Computed values

Crystal & Space group & Theory & Theoretical direct band gap [eV] & Theoretical E$_{gap}$ with SO coupling [eV] & Theoretical density [g/cm^3] & Decomposition energy (negative if stable) [meV atom⁻¹] \\
\hline
Sb$_2$SiO$_5$ & Cmc2$_1$, No. 36 & r2SCANh & 4.43 & 4.35 & 5.34 & 65 \\